GW (G0W0 from r²SCAN) gives tetrapotassium divanadate [C2/m] a calculated smallest direct gap of 6.16 eV.